[HSE] LaRuNAs (P4/nmm), (100) surface, 8.1 Å film: electronic DOS in a window of about ±0.2 eV centered on the Fermi energy = 0.237 states/eV per atom
[rev-vdW-DF2] AsP3 (R3m): mean atomic volume = 19.8 A^3/atom
[r2SCAN+SOC] orthorhombic Sn2InPd2RhY3 (#38) (remark: doubtful: it includes the strain energy of another functional's geometry): formation energy from the elements = -0.97 eV atom⁻¹
[r²SCAN] monoclinic Al3GaIn2N6 (#6), neutral N vacancy defect (site 2 of 6), 24-atom cell: computed width of the largest electronic gap close to EF = 1.915 eV, computed gap between the highest occupied and lowest unoccupied levels = 0.000 eV